Cu2HfIn in P63/mmc
functional: r²SCAN
electrons per atom (filled shells, Cu 3d): 9.7
band centre from the Fermi level (filled shells, Cu 3d): -3.66 eV
electrons per atom (filled shells, Hf 5d): 3.2
band centre from the Fermi level (filled shells, Hf 5d): -2.48 eV
electrons per atom (filled shells, In 5s): 1.2
band centre from the Fermi level (filled shells, In 5s): -6.63 eV

CaMgPdGe2 in I-4m2
functional: r²SCAN
electrons per atom (filled shells, Pd 4d): 9.4
band centre from the Fermi level (filled shells, Pd 4d): -3.10 eV
electrons per atom (filled shells, Ge 4s): 1.5
band centre from the Fermi level (filled shells, Ge 4s): -8.71 eV
electrons per atom (filled shells, Ge 4p): 3.6
band centre from the Fermi level (filled shells, Ge 4p): -2.60 eV

orthorhombic yttrium oxyfluoride (YOF) in Pnma, no. 62
functional: r²SCAN
electrons per atom (filled shells, Y 4d): 1.1
band centre from the valence band top (filled shells, Y 4d): -2.57 eV
electrons per atom (filled shells, O 2p): 4.9
band centre from the valence band top (filled shells, O 2p): -1.37 eV
electrons per atom (filled shells, F 2p): 5.6
band centre from the valence band top (filled shells, F 2p): -3.94 eV

trigonal Ti₈C₃As₂N₃ in P3̄m1, no. 164
functional: r²SCAN
electrons per atom (filled shells, Ti 3d): 2.7
band centre from the Fermi level (filled shells, Ti 3d): -3.18 eV
electrons per atom (filled shells, C 2p): 3.4
band centre from the Fermi level (filled shells, C 2p): -3.36 eV
electrons per atom (filled shells, As 4s): 1.6
band centre from the Fermi level (filled shells, As 4s): -11.61 eV

hexagonal Zr₆IrBi₂ in P6̄2m, no. 189
functional: r²SCAN
electrons per atom (filled shells, Zr 4d): 3.1
band centre from the Fermi level (filled shells, Zr 4d): -1.76 eV
electrons per atom (filled shells, Ir 5d): 7.8
band centre from the Fermi level (filled shells, Ir 5d): -3.35 eV
electrons per atom (filled shells, Bi 6s): 1.6
band centre from the Fermi level (filled shells, Bi 6s): -11.75 eV

orthorhombic Ca₈SnN₂ in Immm, no. 71
functional: r²SCAN+rVV10
electrons per atom (filled shells, Sn 5s): 1.7
band centre from the Fermi level (filled shells, Sn 5s): -6.98 eV
electrons per atom (filled shells, Sn 5p): 4.5
band centre from the Fermi level (filled shells, Sn 5p): -1.48 eV
electrons per atom (filled shells, N 2p): 4.9
band centre from the Fermi level (filled shells, N 2p): -2.54 eV

Tl2InSbBr6 in R3
functional: r²SCAN+rVV10
electrons per atom (filled shells, Tl 6s): 2.0
band centre from the valence band top (filled shells, Tl 6s): -4.58 eV
electrons per atom (filled shells, Tl 6p): 0.8
electrons per atom (filled shells, In 5s): 1.8
band centre from the valence band top (filled shells, In 5s): -2.70 eV
electrons per atom (filled shells, In 5p): 1.0

tetragonal Cs₃SnBr₇ in P4/mbm, no. 127
functional: r²SCAN+rVV10
electrons per atom (filled shells, Cs 5p): 6.0
band centre from the valence band top (filled shells, Cs 5p): -6.85 eV
electrons per atom (filled shells, Sn 5s): 1.2
band centre from the valence band top (filled shells, Sn 5s): -7.85 eV
electrons per atom (filled shells, Sn 5p): 1.9
electrons per atom (filled shells, Br 4p): 5.5

monoclinic ScGaAl₂O₆ in C2/c, no. 15
functional: r²SCAN
electrons per atom (filled shells, Al 3p): 0.7
band centre from the valence band top (filled shells, Al 3p): -3.50 eV
electrons per atom (filled shells, O 2p): 5.1
band centre from the valence band top (filled shells, O 2p): -2.46 eV

orthorhombic La₁₂AlGe₅ in Immm, no. 71
functional: r²SCAN
electrons per atom (filled shells, La 5d): 2.1
band centre from the Fermi level (filled shells, La 5d): -1.38 eV
electrons per atom (filled shells, La 4f): 0.1
band centre from the Fermi level (filled shells, La 4f): -1.12 eV
electrons per atom (filled shells, Al 3p): 2.3
band centre from the Fermi level (filled shells, Al 3p): -1.05 eV

tetragonal La₂Pd₃AgGa₄ in P4̄m2, no. 115
functional: r²SCAN
electrons per atom (filled shells, La 5d): 2.0
band centre from the Fermi level (filled shells, La 5d): -2.32 eV
electrons per atom (filled shells, La 4f): 0.2
band centre from the Fermi level (filled shells, La 4f): -1.71 eV
electrons per atom (filled shells, Pd 4d): 9.2
band centre from the Fermi level (filled shells, Pd 4d): -3.37 eV

monoclinic La₂Ni₅B₄ in C2/m, no. 12
functional: r²SCAN
electrons per atom (filled shells, B 2p): 2.7
band centre from the Fermi level (filled shells, B 2p): -4.34 eV

rhombohedral CsAmSe₂ in R3̄m, no. 166
functional: r²SCAN+rVV10
electrons per atom (filled shells, Cs 5p): 5.9
band centre from the Fermi level (filled shells, Cs 5p): -8.98 eV
electrons per atom (filled shells, Am 6d): 1.9
electrons per atom (filled shells, Am 5f): 6.4
band centre from the Fermi level (filled shells, Am 5f): -0.82 eV
electrons per atom (filled shells, Se 4p): 4.7

monoclinic AgPbAsTe₃ in P2₁/m, no. 11
functional: r²SCAN+rVV10
electrons per atom (filled shells, As 4s): 1.9
band centre from the valence band top (filled shells, As 4s): -10.57 eV
electrons per atom (filled shells, As 4p): 3.0
band centre from the valence band top (filled shells, As 4p): -3.96 eV
electrons per atom (filled shells, Te 5s): 1.8
band centre from the valence band top (filled shells, Te 5s): -10.86 eV

EuNi2Ga3 in Cmcm
functional: r²SCAN
electrons per atom (filled shells, Eu 5d): 1.8
band centre from the Fermi level (filled shells, Eu 5d): -2.91 eV
electrons per atom (filled shells, Eu 4f): 6.8
band centre from the Fermi level (filled shells, Eu 4f): -0.40 eV
electrons per atom (filled shells, Ni 3d): 8.9
band centre from the Fermi level (filled shells, Ni 3d): -2.07 eV

PbGa2NpCl8 in P2/m
functional: r²SCAN+rVV10
electrons per atom (filled shells, Np 6d): 2.1
electrons per atom (filled shells, Np 5f): 3.9
band centre from the valence band top (filled shells, Np 5f): -1.25 eV
electrons per atom (filled shells, Cl 3p): 5.3
band centre from the valence band top (filled shells, Cl 3p): -2.84 eV